Task: estimate the r²SCAN + spin-orbit coupling result for costibite CoSSb [Pmn2_1, no. 31] (remark: The undoped crystal's own electrons and holes change the coefficient by 10 μV/K or more up to 10²⁰ per cm³ at 300 K, up to 10²⁰ at 600 K and up to 10²⁰ at 900 K, and the second set's often at heavier doping and lower temperature too. Those values, of which some even have their sign reversed, hang on the overlap, and on giving electrons and holes the same relaxation time. r2SCAN can close a real gap. HSE06 gives these bands a gap of 0.58 eV).
Answer: ratio of electrical conductivity to relaxation time at 300 K without doping 3.3 ×10¹⁸ per Ω m s, ratio of electrical conductivity to relaxation time at 600 K without doping 6.9 ×10¹⁸ per Ω m s and ratio of electrical conductivity to relaxation time at 900 K without doping 12 ×10¹⁸ per Ω m s

Task: estimate the HSE06 + spin-orbit coupling result for holes in SrLaAgSe2S [Cmcm].
Answer: thermopower at 600 K for a doping level of 1e+18 cm⁻³ 633 μV K⁻¹, thermopower at 600 K for a doping level of 1e+19 cm⁻³ 436 μV K⁻¹, thermopower at 600 K for a doping level of 1e+20 cm⁻³ 246 μV K⁻¹ and thermopower at 600 K for a doping level of 1e+21 cm⁻³ 105 μV K⁻¹

Q: What does r²SCAN+U give for Co3H2K2O10V2 [C2/m, no. 12] (T/K = 300)?
A: The cubic anharmonic force as a percentage of the harmonic force at classical thermal displacements is 17, the four-phonon share of heat-carrying phonon scattering in per cent is 13 and the percentage contribution of tunneling to thermal conductivity is 11.

Task: estimate the r²SCAN result for O9Rb2Si4 [P6_3/m, no. 176] (T/K = 600).
Answer: phonon frequency below which 50% of the heat is carried 89 cm^-1 and phonon frequency below which 90% of the heat is carried 460 cm^-1

Task: estimate the HSE06 + spin-orbit coupling result for hole-type charge carriers in Ge2N2Sr3 [P2_1/m, no. 11].
Answer: thermopower at 900 K for a doping level of 1e+18 cm⁻³ -8 μV K⁻¹, thermopower at 900 K for a doping level of 1e+19 cm⁻³ -9 μV K⁻¹, thermopower at 900 K for a doping level of 1e+20 cm⁻³ -9 μV K⁻¹ and thermopower at 900 K for a doping level of 1e+21 cm⁻³ -15 μV K⁻¹

Task: estimate the r²SCAN+rVV10 result for Ag2S2Se2SnSr [C2, no. 5] (T/K = 300).
Answer: phonon thermal conductivity (κph) 0.49 W/(m K), κL (isotopically pure) 0.50 W/(m K), lattice thermal conductivity at a grain size of 100 nm 0.45 W/(m K), phononic thermal diffusivity 0.31 mm²/s, CV/V 1.58 MJ/(m³ K) and heat-capacity-weighted relative anharmonic linewidth (% of phonon frequency) 7.8

Task: estimate the r²SCAN result for AuOSeY [P4/nmm, no. 129].
Answer: energy above hull (E_hull) 162 meV per atom, E_coh per atom 5.24 eV per atom, mass density 8.63 g cm⁻³ and energy of formation including the spin-orbit interaction -2.000 eV per atom

Q: What does r²SCAN give for As2CoZr6 [P-62m, no. 189]?
A: The ρa(300 K) is 120 micro-ohm cm and the c-axis resistivity at 300 K is 31 micro-ohm cm.